Simulation summary

Task: estimate the r2SCAN meta-GGA result for the (010) surface of TiSiO4 (Cmmm) (12.6 Å film).
Answer: ionization potential 7.96 eV

Q: What does GGA-PBEsol give for RhBa2H5 (I4mm)?
A: The atomic volume is 15.7 Å3/atom.

Task: estimate the GGA-PBEsol result for Si substituting for Ge in Mg2Co2Ge (C2/m) (1 in 6).
Answer: lattice parameter a 8.289 Å, b 8.286 Å, lattice parameter c 4.196 Å, mean dopant–neighbour distance over the 4 closest atoms 2.210 Å and per-atom volume change ΔV/V_0 -0.684 %

Q: What does PET-OMat-S (machine-learned potential) give for TaMoS4 (Pmma) (remark: doubtful: it includes the strain energy of another functional's geometry)?
A: The formation energy per atom is -0.96 eV atom⁻¹.

Task: estimate the r2SCAN meta-GGA result for a neutral Ga interstitial in InGa3Al2N6 (C222) (24-atom cell).
Answer: maximum atomic displacement in the host lattice 1.018 Å

Task: estimate the GGA-PBEsol result for the (11-20) surface of RuMoNbC (P-6m2) (d_slab = 6.0 Å).
Answer: electronic DOS in a window of about ±0.2 eV centered on the Fermi energy 0.807 states/eV per atom

Task: estimate the HSE06 hybrid DFT result for Al4PdIr2La (R-3m) (remark: doubtful: it includes the strain energy of another functional's geometry).
Answer: formation energy per atom -0.95 eV atom⁻¹

Task: estimate the GGA-PBEsol result for the point defect Hg(Au) in AuZrGe2 (C2/m) (1/8 substitution).
Answer: ΔE_sub 0.49 eV

Q: What does r2SCAN meta-GGA give for the point defect Sc(Nb) in hexagonal NbSi2 (11.1% Sc substitution)?
A: The lattice parameter a is 4.806 Å, the lattice parameter c is 6.615 Å, the mean dopant–neighbour distance over the 10 closest atoms is 2.740 Å and the per-atom volume change ΔV/V_0 is 1.094 %.

Q: What does r2SCAN meta-GGA give for the (10-10) surface of HfN (P63/mmc) (10.8 Å film)?
A: The γ_surf is 2.25 J/m².

Q: What does rVV10 give for the point defect V(W)[0] (site 3 of 4) in ordered WS0.5Se1.5 (Pmm2) (calculated in a cell of 24 atoms) (remark: doubtful: the moment doesn't fit the electron count, so bands are partly filled on this k-mesh)?
A: The net spin magnetisation per cell is 0.612 μB and the highest spin moment of any atom is 0.065 μB.

Q: What does HSE06 hybrid DFT give for the (11-20) surface of AlPd4YMg2 (R-3m) (d_slab = 9.0 Å)?
A: The electronic DOS in a window of about ±0.2 eV centered on the Fermi energy is 0.361 states/eV per atom.

Q: What does r2SCAN meta-GGA give for the (010) surface of YNiZn3 (P21/m) (6.0 Å film)?
A: The electronic DOS in a window of about ±0.2 eV centered on the Fermi energy is 0.526 states/eV per atom.

Q: What does r2SCAN meta-GGA give for Ta3V4Sn (P4/mmm)?
A: The lattice parameter a is 4.506 Å and the lattice parameter c is 6.297 Å.

Task: estimate the r2SCAN meta-GGA result for a (100)-oriented film of BiIn3Ba (slab thickness of about 7 Å).
Answer: WF 3.54 eV

Q: What does GGA-PBEsol give for Sn3Pb4S7 (R3m)?
A: The lattice parameter a is 4.123 Å and the lattice parameter c is 70.72 Å.